1. SrAl4O7 (C2/c), Se substituting for O (site 4 of 4), 1 in 14: HSE06 calculated maximum bandgap in the neighbourhood of the Fermi energy 4.626 eV, calculated E$_{gap}$ (HOMO-LUMO) 4.626 eV; vs experiment: SrAl4O7 (C2/c): optical gap 5.11 eV (powder, doped with 15% Dy3+, combustion synthesis, UV absorption)
2. KCuO (I4/mmm): WC calculated maximum bandgap in the neighbourhood of the Fermi energy 1.302 eV, calculated E$_{gap}$ (HOMO-LUMO) 1.302 eV
3. Mn$_3$WO$_6$ (R$\bar{3}$), neutral Mn vacancy, 40-atom cell: PBEsol (remark: not the ground state; doubtful) calculated maximum bandgap in the neighbourhood of the Fermi energy 0.233 eV
4. AgAl$_3$As$_2$Se$_2$ (P$\bar{4}$m2), I substituting for Se, 25% I: TASK calculated maximum bandgap in the neighbourhood of the Fermi energy 0.575 eV, calculated E$_{gap}$ (HOMO-LUMO) 0.000 eV
5. KTl$_2$TaSe$_4$ (I$\bar{4}$2m): PBEsol+SOC calculated maximum bandgap in the neighbourhood of the Fermi energy 1.901 eV, calculated E$_{gap}$ (HOMO-LUMO) 1.901 eV
6. Sr$_2$AsCl (R$\bar{3}$m), neutral Li in an interstitial position, 28-atom cell: TASK calculated maximum bandgap in the neighbourhood of the Fermi energy 2.499 eV, calculated E$_{gap}$ (HOMO-LUMO) 0.000 eV
7. SrMoF6 (P312), neutral Li interstitial, 24-atom cell: PBE0 calculated maximum bandgap in the neighbourhood of the Fermi energy 3.963 eV, calculated E$_{gap}$ (HOMO-LUMO) 0.167 eV, total spin magnetic moment of the cell 7 μ_B, highest spin moment of any atom 1.513 μ_B
8. Al$_2$S$_3$ (I4$_1$md): r²SCAN+rVV10 calculated maximum bandgap in the neighbourhood of the Fermi energy 3.591 eV, calculated E$_{gap}$ (HOMO-LUMO) 3.591 eV; vs experiment: Al2S3 (wurtzite): band gap 4.1 eV (298 K)
9. ZrSnS$_4$ (P2$_1$): GW (G₀W₀@r²SCAN) calculated maximum bandgap in the neighbourhood of the Fermi energy 1.558 eV, calculated E$_{gap}$ (HOMO-LUMO) 1.558 eV
10. hexagonal Ga$_2$S$_3$ (P6$_1$): HSE03 calculated maximum bandgap in the neighbourhood of the Fermi energy 2.680 eV, calculated E$_{gap}$ (HOMO-LUMO) 2.680 eV; vs experiment: Ga2S3 (Cc): band gap 3.4 eV
11. Ag3VTe4 (P-43m), Se substituting for Te, 1 in 16: CAM-B3LYP calculated maximum bandgap in the neighbourhood of the Fermi energy 3.671 eV, calculated E$_{gap}$ (HOMO-LUMO) 3.671 eV
12. InAl$_5$As$_6$ (P$\bar{4}$m2), Se substituting for As (site 2 of 3), 1 in 12: HSE06 calculated maximum bandgap in the neighbourhood of the Fermi energy 1.541 eV, calculated E$_{gap}$ (HOMO-LUMO) 0.000 eV